Compound & Symmetry & Functional & Formation energy per atom [eV/atom] \\
\hline
monoclinic Ti2WNbO8 & P2/m, no. 10 & DFT (PBE) & -2.7 \\